- trigonal Cs2LiCrF6 (cesium lithium chromium fluoride) (P-3m1, trigonal): PBE+U mean atomic volume 18.2 Å3/atom
- EuLiO2 (R-3m): PBE ρ_calc 4.869 g/cm3, average nearest-neighbour interatomic distance 1.930 Å, length of lattice vector a 3.597 Å, c 17.43 Å, mean bond length between the Li site and its 2 nearest neighbours 1.787 Å